DFT results

We ran DD-r2SCANH with spin-orbit coupling on ordered LuI2.5Cl0.5 [F222, No. 22] and found that its computed band gap E_g is 5.34 eV.

We ran hybrid DFT (HSE06) on GaSbO4 [I41md, No. 109] (temperature: 300) and found that its κ_L along c at 300 K (HSE06, phonon BTE) is 28.37 W m⁻¹ K⁻¹.

When Mg3SrSiN4 [P42/m, No. 84] is calculated with r2SCANh, the enthalpy of formation is -1.17 eV per atom.

We ran DFT (r2SCAN) on monoclinic Mg2B2O5 (remark: without LO-TO splitting) and found that its highest-frequency Γ mode without LO–TO splitting is 1558 cm⁻¹.

We ran Boltzmann equation in r2SCAN on Mg5Sn3C2N10 [R-3m, No. 166] (temperature: 300) and found that its average lattice thermal conductivity at 300 K from the Boltzmann transport equation with r2SCAN is 11.83 W m⁻¹ K⁻¹, its worst-direction phonon thermal conductivity k_ph at 300 K (Boltzmann transport, r2SCAN) is 6.00 W m⁻¹ K⁻¹, its ratio of maximum to minimum directional lattice thermal conductivity at 300 K from the Boltzmann transport equation with the r2SCAN functional is 2.46, its average phonon linewidth-to-frequency ratio at 300 K from the Boltzmann transport equation with r2SCAN is 1.85 % and its fraction of the phonon thermal conductivity carried by interband tunneling at 300 K (r2SCAN BTE) is 4.20 %.

When BiLa3O3Se3 [R-3m, No. 166] is calculated with r2SCAN+rVV10, the atomic volume is 22.7 Å³/atom.

When Re3C [R-3c] is calculated with DFT (r2SCAN), the ρ_calc is 18.89 g/cm³, the energy above the convex hull of competing phases is 250 meV per atom, the crystal binding energy relative to isolated atoms is 7.37 eV per atom and the electronic DOS g(E_F) is 0.52 per eV per atom.

When the Hf-Ta-Nb-Al compound Hf4TaNbAl2 [Amm2, No. 38] is calculated with DFT (r2SCAN), the net spin moment is 0.00 μ_B/atom.

We ran r2SCAN's bands fitted to HSE06's (with spin-orbit coupling) on the nickel hafnium sulfide NiHf2S4 [C2/m, No. 12] and found that its band gap (+) or band overlap (−) of the band structure used, in HSE06 with SOC is -0.41 eV.

We ran r2SCAN+rVV10 on the (100) surface of Tl2ZnSiTe4 [I-42m] and found that its specific surface energy is 0.32 J m-2.

When Ga2AuIr8Ta9Ge7 [I-4m2, No. 119] is calculated with DFT (r2SCAN), the ρ_calc is 13.72 g/cm³, the energy above the convex hull of competing phases is 13 meV per atom and the crystal binding energy relative to isolated atoms is 6.74 eV per atom.

We ran r2SCAN+rVV10 on a (214) slab of Cd2Cs4GeSiTe8 [Pca21, No. 29] and found that its specific surface energy is 0.35 J m-2.